DFT results

When Au₃Ag₄Pt₂ (C2/m) is calculated with DFT-r2SCAN, the average interband ε₂ between 800 and 2500 nm is 29.

When PdIrNb (Cmcm) is calculated with DFT-r2SCAN, the average interband ε₂ between 800 and 2500 nm is 34.

When GaCuV₄C₂ (P6̄m2) is calculated with DFT-r2SCAN, the average interband ε₂ between 800 and 2500 nm is 45.

When Ru₂YGe₂ (I4/mmm) is calculated with DFT-r2SCAN, the average interband ε₂ between 800 and 2500 nm is 21.

When ZnSr₂As (Amm2) is calculated with r2SCAN+rVV10, the average interband ε₂ between 800 and 2500 nm is 4.4.

We ran DFT-r2SCAN on ZnPdNi₂Sc₄ (R3̄m) and found that its average interband ε₂ between 800 and 2500 nm is 16.

When Cu₄Hf₃ (I4/mmm) is calculated with DFT-r2SCAN, the average interband ε₂ between 800 and 2500 nm is 23.

When Co₂Sc₂Si (Immm) is calculated with DFT-r2SCAN, the average interband ε₂ between 800 and 2500 nm is 30.

When IrTa₃N (Cmcm) is calculated with DFT-r2SCAN, the average interband ε₂ between 800 and 2500 nm is 45.

When Y₂BC₂ (I4/mmm) is calculated with DFT-r2SCAN, the average interband ε₂ between 800 and 2500 nm is 8.4.

When Pd₆RhTa₂ (C2/m) is calculated with DFT-r2SCAN, the average interband ε₂ between 800 and 2500 nm is 43.

When Zr2SiAs3 (P-4m2) is calculated with DFT-r2SCAN, the average interband ε₂ between 800 and 2500 nm is 22.

We ran DFT-r2SCAN on Y2Co2AlSn3 (Cm) and found that its average interband ε₂ between 800 and 2500 nm is 24.

When Al₅CuPtSr (Imm2) is calculated with DFT-r2SCAN, the average interband ε₂ between 800 and 2500 nm is 29.

When PtHo (Pnma) is calculated with DFT-r2SCAN, the average interband ε₂ between 800 and 2500 nm is 32.

When RhLa (Cmcm) is calculated with DFT-r2SCAN, the average interband ε₂ between 800 and 2500 nm is 38.